DFT results

With r2SCAN, we obtain for Mn substituting for Co at the coincidence interface of Si-terminated CoSi2(111) with Si-terminated 3C-SiC(111) (one solute atom per 1.10 nm², matched at 9:13 surface cells, rotated by 13.9°, SiC strained by 1.5% and 1.5%) (remark: not checked against measurements; an idealized interface, with no sites tried inside the SiC) an E_seg^FS, substitutional solute from bulk CoSi2 to the CoSi2 fracture surface (negative = bound) of -0.64 eV.